Calculations on Sr3PbTi2O9 [P-3m1] with optB86b-vdW yield an average electron effective mass of 0.54 mₑ. Calculations on W2Mo2Se7Te [P3m1] (-1.5% biaxial strain in the (0001) plane) with PBE+D3(BJ) yield an average electron effective mass of 0.47 mₑ. Calculations on Mg1 O3 Si1 [C2/m, No. 12] (+0.75% axial strain in the [010] direction) with GGA-PBEsol yield an average electron effective mass of 0.42 mₑ. With LDA, we obtain for Cl4 N4 Ti3 Zr1 [Cmm2, No. 35] an average electron effective mass of 0.39 mₑ. With PBE+U+D3, we obtain for Bi1 C2 Cu1 O6 [R-3, No. 148] (remark: doubtful) an average electron effective mass of 1.61 mₑ. Calculations on Hg1 Se4 Te1 Zn4 [Imm2, No. 44] (+2.4% (001) biaxial strain) with GGA-PBE yield an average electron effective mass of 0.05 mₑ. Calculations on indium gallium nitride (InGa2N3) [I-4m2, No. 119] with GGA-PBEsol yield an average electron effective mass of 0.08 mₑ. With PBE+D3, we obtain for Al2 As1 Sb1 [R3m, No. 160] an average electron effective mass of 0.10 mₑ.